Computed values

Ru in P63/mmc, Mn impurity on the (0001) surface, unreconstructed vicinal (01-19) surface, close-packed A-type step (square microfacet), alternating A and B steps, average terrace width 10.5 Å, one Mn per 8.1 Å of step length, Mn adatom at an hcp hollow site on the terrace
functional: DFT-PBEsol
μ(Mn): 3.7 Bohr magnetons

abstraction WO2Cl2(g) + SiCl3(g) → WO2Cl(g) + SiCl4(g)
functional: CCSD(T)//ωB97X-D3(BJ)
remark: the same calculation in ωB97M-V missed its lab check on activation energies; strong spin-orbit coupling is left out; its basis overbinds saddles with such heavy atoms, so the barrier is probably too low
activation enthalpy ΔH‡ at 298 K for the doublet pathway from isolated reactants: 17.5 kJ mol⁻¹

initially bare Ag(100), after adsorbing 6.0 F per nm², removal of one surface atom as Ag(g), 1.33 nm² cell
functional: rev-vdW-DF2//r2SCAN+rVV10
remark: not checked against measurements; an upper bound
energy cost of removal at the easiest site found, with any ligands abstracted from the surface: 3.08 eV

bare θ-TaN(0001), ending in Ta, Cl atom (bonded to 3 Ta of the surface; one of 3 alike) of reacted MoCl5 (split into Cl2Mo (on Ta) and 3 × Cl (on Ta)), at a coverage of 1.12/nm²
functional: r2SCAN ΔSCF on r2SCAN+rVV10 geometries
remark: its lab check passed, but had no case like this; the surface is metastable, as it has a lower form; other products may be lower
Cl 2p3/2 BE (vs. EF, one-point calibration to experiment): 200.10 eV